DFT results

HSE predicts that TiNa2GeO5 (P4/nmm, No. 129) has a calculated least direct gap of 5.51 eV and a calculated band gap with spin-orbit coupling of 5.33 eV.

r²SCAN gives SrGe (Cmcm) a reflectance (450 nm) of 45 %, a reflectance (550 nm) of 39 %, a reflectance (633 nm) of 38 % and a reflectance (650 nm) of 38 %.

r²SCAN gives Au3Ca2 (Immm, No. 71) an elastic constant (C11) of 101 GPa, an elastic constant (C12) of 71.9 GPa, an elastic constant (C13) of 48.1 GPa, an elastic constant (C22) of 99.7 GPa, an elastic constant (C23) of 45.9 GPa and an elastic constant (C33) of 91.4 GPa.

r2SCAN+U predicts that NiFe3V2P6O24 (P1, No. 1) has a formation energy of -2.2 eV per atom.

r2SCAN+rVV10 gives PaFr2OCl5 (I4mm, No. 107) a nearest neighbours (Pa–O) of 1.84 Å, a nearest neighbours (Pa–Cl) of 2.64 Å and a nearest neighbours (Fr–Cl) of 3.71 Å.

r2SCAN+rVV10 predicts that Br3AsF6 (P-1, No. 2) has an electrons per atom (filled shells, F 2p) of 5.5 and a band centre from the valence band top (filled shells, F 2p) of -3.75 eV.

r²SCAN gives PtSi (I4/mcm) a states at Fermi level with spin-orbit coupling of 0.14 per eV per atom and a cohesive energy with spin-orbit coupling of 5.47 eV/atom.

r²SCAN gives NiLa (Cmcm, No. 63) an interband ε2 (0.5 eV) of 38, an interband ε2 (0.75 eV) of 32, an interband ε2 (1 eV) of 29, an interband ε2 (1.25 eV) of 29, an interband ε2 (1.5 eV) of 25 and an interband ε2 (2 eV) of 24.

r2SCAN+U shifted to the HSE06 gap predicts that Ti3MgCe4O12 (P-1, No. 2) has a refractive index at long wavelengths of 2.36, an electronic permittivity of 5.58, a refractive index at 589 nm of 2.50, a birefringence at long wavelengths of 0.116, a birefringence at 589 nm of 1.237 and an onset of direct absorption at 1 per μm of 1.59 eV.

r2SCAN shifted to the HSE06 gap predicts that ZrMgY2O6 (P2_1/c, No. 14) has a refractive index at 589 nm (at 17° from c) of 1.96, a refractive index at 589 nm (along b) of 2.00 and a refractive index at 589 nm (at 16° from a) of 2.02.

r2SCAN+rVV10 predicts that HoTl3Sb2Se6 (C2/m, No. 12) has a formation energy of -0.8 eV per atom.

r²SCAN predicts that FeMo2W8 (C2/m, No. 12) has a largest spin moment within a sphere of 2.68 μB.